Computed values

the isolated neutral He–S diatomic system (lowest-energy electronic solution found) was studied in scalar-relativistic r2SCAN, where its HOMO energy at 0.05 Å equals -10.47 eV, its HOMO energy at 0.07 Å equals -10.26 eV, its HOMO energy at 0.1 Å equals -10.03 eV, its HOMO energy at 0.125 Å equals -9.93 eV, its HOMO energy at 0.15 Å equals -9.88 eV and its HOMO energy at 0.2 Å equals -9.82 eV.
Within scalar-relativistic r2SCAN, the isolated neutral Cl–Os diatomic system (lowest-energy electronic solution found) is found to have a HOMO energy at 0.7 Å of -6.17 eV, a HOMO energy at 0.8 Å of -5.26 eV, a HOMO energy at 0.9 Å of -4.52 eV, a HOMO energy at 1 Å of -5.47 eV, a HOMO energy at 1.1 Å of -4.75 eV and a HOMO energy at 1.2 Å of -4.50 eV.
the isolated neutral Ga–Os diatomic system (lowest-energy electronic solution found) was studied in scalar-relativistic r2SCAN, where its HOMO energy at 0.35 Å equals -1.99 eV, its HOMO energy at 0.4 Å equals -1.88 eV, its HOMO energy at 0.45 Å equals -2.03 eV, its HOMO energy at 0.5 Å equals -3.14 eV, its HOMO energy at 0.6 Å equals -5.26 eV and its HOMO energy at 0.7 Å equals -5.05 eV.
the isolated neutral K–Tc diatomic system (lowest-energy electronic solution found) was studied in scalar-relativistic r2SCAN, where its HOMO energy at 0.6 Å equals -5.19 eV, its HOMO energy at 0.7 Å equals -5.29 eV, its HOMO energy at 0.8 Å equals -5.64 eV, its HOMO energy at 0.9 Å equals -5.13 eV, its HOMO energy at 1 Å equals -4.61 eV and its HOMO energy at 1.1 Å equals -5.02 eV.
the isolated neutral Sc–Br diatomic system (lowest-energy electronic solution found) was studied in scalar-relativistic r2SCAN, where its HOMO energy at 0.25 Å equals -4.45 eV, its HOMO energy at 0.3 Å equals -4.08 eV, its HOMO energy at 0.35 Å equals -3.90 eV, its HOMO energy at 0.4 Å equals -4.17 eV, its HOMO energy at 0.45 Å equals -5.30 eV and its HOMO energy at 0.5 Å equals -5.01 eV.
the isolated neutral Ca–La diatomic system (lowest-energy electronic solution found) was studied in scalar-relativistic r2SCAN, where its HOMO energy at 2 Å equals -2.43 eV, its HOMO energy at 2.2 Å equals -2.65 eV, its HOMO energy at 2.4 Å equals -2.86 eV, its HOMO energy at 2.6 Å equals -2.86 eV and its HOMO energy at 2.8 Å equals -2.80 eV.
Within scalar-relativistic r2SCAN, an isolated pair of neutral Si and Fe atoms (lowest electronic state found) is found to have a HOMO energy at 1.8 Å of -4.42 eV and a HOMO energy at 2 Å of -4.53 eV.
an isolated pair of neutral Ar and Kr atoms (lowest electronic state found) was studied in scalar-relativistic r2SCAN, where its HOMO energy at 0.5 Å equals -3.91 eV, its HOMO energy at 0.6 Å equals -3.84 eV, its HOMO energy at 0.7 Å equals -4.39 eV, its HOMO energy at 0.8 Å equals -3.67 eV, its HOMO energy at 0.9 Å equals -2.30 eV and its HOMO energy at 1 Å equals -2.60 eV.
the isolated neutral Co–Ba diatomic system (lowest-energy electronic solution found) was studied in scalar-relativistic r2SCAN, where its HOMO energy at 0.7 Å equals -1.85 eV, its HOMO energy at 0.8 Å equals -2.12 eV, its HOMO energy at 0.9 Å equals -2.41 eV, its HOMO energy at 1 Å equals -2.61 eV, its HOMO energy at 1.1 Å equals -2.68 eV and its HOMO energy at 1.2 Å equals -2.66 eV.
Within scalar-relativistic r2SCAN, the isolated neutral F–As diatomic system (lowest-energy electronic solution found) is found to have a HOMO energy at 0.45 Å of -4.30 eV, a HOMO energy at 0.5 Å of -4.20 eV, a HOMO energy at 0.6 Å of -4.08 eV, a HOMO energy at 0.7 Å of -3.85 eV, a HOMO energy at 0.8 Å of -4.28 eV and a HOMO energy at 0.9 Å of -4.09 eV.
Within scalar-relativistic r2SCAN, the isolated neutral Zn–Pt diatomic system (lowest-energy electronic solution found) is found to have a HOMO energy at 0.35 Å of -2.70 eV, a HOMO energy at 0.4 Å of -2.78 eV, a HOMO energy at 0.45 Å of -2.92 eV, a HOMO energy at 0.5 Å of -4.28 eV, a HOMO energy at 0.6 Å of -5.67 eV and a HOMO energy at 0.7 Å of -5.43 eV.
Within scalar-relativistic r2SCAN, an isolated pair of neutral Sr and Rh atoms (lowest electronic state found) is found to have a HOMO energy at 0.3 Å of -2.47 eV, a HOMO energy at 0.35 Å of -2.42 eV, a HOMO energy at 0.4 Å of -2.46 eV, a HOMO energy at 0.45 Å of -2.22 eV, a HOMO energy at 0.5 Å of -3.13 eV and a HOMO energy at 0.6 Å of -2.58 eV.
Within scalar-relativistic r2SCAN, an isolated pair of neutral Mn and Ta atoms (lowest electronic state found) is found to have a HOMO energy at 1.3 Å of -3.92 eV, a HOMO energy at 1.4 Å of -4.04 eV, a HOMO energy at 1.5 Å of -4.21 eV, a HOMO energy at 1.6 Å of -4.43 eV, a HOMO energy at 1.8 Å of -3.59 eV and a HOMO energy at 2 Å of -3.25 eV.
the isolated neutral Al–Pt diatomic system (lowest-energy electronic solution found) was studied in scalar-relativistic r2SCAN, where its HOMO energy at 0.6 Å equals -6.35 eV, its HOMO energy at 0.7 Å equals -5.84 eV, its HOMO energy at 0.8 Å equals -5.66 eV, its HOMO energy at 0.9 Å equals -4.99 eV, its HOMO energy at 1 Å equals -4.45 eV and its HOMO energy at 1.1 Å equals -4.21 eV.
the isolated neutral Cr–Zr diatomic system (lowest-energy electronic solution found) was studied in scalar-relativistic r2SCAN, where its HOMO energy at 0.6 Å equals -3.05 eV, its HOMO energy at 0.7 Å equals -2.75 eV, its HOMO energy at 0.8 Å equals -2.80 eV, its HOMO energy at 0.9 Å equals -4.36 eV, its HOMO energy at 1 Å equals -5.26 eV and its HOMO energy at 1.1 Å equals -3.97 eV.
Within scalar-relativistic r2SCAN, the isolated neutral Te–Lu diatomic system (lowest-energy electronic solution found) is found to have a HOMO energy at 1.5 Å of -3.62 eV, a HOMO energy at 1.6 Å of -3.43 eV, a HOMO energy at 1.8 Å of -3.80 eV, a HOMO energy at 2 Å of -4.00 eV, a HOMO energy at 2.2 Å of -4.22 eV and a HOMO energy at 2.4 Å of -4.45 eV.
Within scalar-relativistic r2SCAN, the isolated neutral La–Hf diatomic system (lowest-energy electronic solution found) is found to have a HOMO energy at 0.4 Å of -2.82 eV, a HOMO energy at 0.45 Å of -4.71 eV, a HOMO energy at 0.5 Å of -4.02 eV, a HOMO energy at 0.6 Å of -3.74 eV, a HOMO energy at 0.7 Å of -2.74 eV and a HOMO energy at 0.8 Å of -3.52 eV.
Within scalar-relativistic r2SCAN, the isolated neutral Cr–I diatomic system (lowest-energy electronic solution found) is found to have a HOMO energy at 0.3 Å of -6.33 eV, a HOMO energy at 0.35 Å of -4.54 eV, a HOMO energy at 0.4 Å of -3.05 eV, a HOMO energy at 0.45 Å of -6.38 eV, a HOMO energy at 0.5 Å of -5.55 eV and a HOMO energy at 0.6 Å of -4.87 eV.
the isolated neutral P–Rh diatomic system (lowest-energy electronic solution found) was studied in scalar-relativistic r2SCAN, where its HOMO energy at 1.1 Å equals -4.07 eV, its HOMO energy at 1.2 Å equals -4.21 eV, its HOMO energy at 1.3 Å equals -4.05 eV, its HOMO energy at 1.4 Å equals -4.45 eV, its HOMO energy at 1.5 Å equals -4.56 eV and its HOMO energy at 1.6 Å equals -4.63 eV.
Within scalar-relativistic r2SCAN, the isolated neutral Ar–As diatomic system (lowest-energy electronic solution found) is found to have a HOMO energy at 1.1 Å of -3.09 eV, a HOMO energy at 1.2 Å of -3.20 eV, a HOMO energy at 1.3 Å of -3.32 eV, a HOMO energy at 1.4 Å of -3.44 eV, a HOMO energy at 1.5 Å of -3.56 eV and a HOMO energy at 1.6 Å of -3.66 eV.
Within scalar-relativistic r2SCAN, the isolated neutral Li–Al diatomic system (lowest-energy electronic solution found) is found to have a HOMO energy at 0.05 Å of -7.70 eV, a HOMO energy at 0.07 Å of -8.11 eV, a HOMO energy at 0.1 Å of -7.77 eV, a HOMO energy at 0.125 Å of -7.54 eV, a HOMO energy at 0.15 Å of -7.21 eV and a HOMO energy at 0.2 Å of -6.80 eV.
Within scalar-relativistic r2SCAN, the isolated neutral Kr–Ir diatomic system (lowest-energy electronic solution found) is found to have a HOMO energy at 0.8 Å of -3.80 eV, a HOMO energy at 0.9 Å of -5.63 eV, a HOMO energy at 1 Å of -5.54 eV, a HOMO energy at 1.1 Å of -5.19 eV, a HOMO energy at 1.2 Å of -4.97 eV and a HOMO energy at 1.3 Å of -4.84 eV.
Within scalar-relativistic r2SCAN, the isolated neutral Ca–Cd diatomic system (lowest-energy electronic solution found) is found to have a HOMO energy at 1.2 Å of -3.66 eV, a HOMO energy at 1.3 Å of -3.52 eV, a HOMO energy at 1.4 Å of -3.36 eV, a HOMO energy at 1.5 Å of -3.20 eV, a HOMO energy at 1.6 Å of -3.05 eV and a HOMO energy at 1.8 Å of -3.43 eV.
Within scalar-relativistic r2SCAN, an isolated pair of neutral Ge and Rb atoms (lowest electronic state found) is found to have a HOMO energy at 1.3 Å of -2.93 eV, a HOMO energy at 1.4 Å of -2.92 eV, a HOMO energy at 1.5 Å of -2.90 eV, a HOMO energy at 1.6 Å of -2.86 eV, a HOMO energy at 1.8 Å of -2.77 eV and a HOMO energy at 2 Å of -2.68 eV.